Calculated properties

Crystal & Symmetry & System & Functional & Remark & Result \\
\hline
Ba-Pt compound Ba₈Pt₅ & Amm2, no. 38 & neutral vacant barium site (Va_Ba) (4-fold site), 26-atom cell, Pt-rich growth conditions & rev-vdW-DF2 & doubtful: it includes the strain energy of another functional's geometry & defect formation enthalpy ΔHf 0.63 eV \\
tantalum niobium carbide (Ta₅NbC₃) & P3m1, no. 156 & substitutional molybdenum on the tantalum site (Mo_Ta) (site 4 of 5), 1/20 substitution & HSE & - & substitutional energy 1.09 eV \\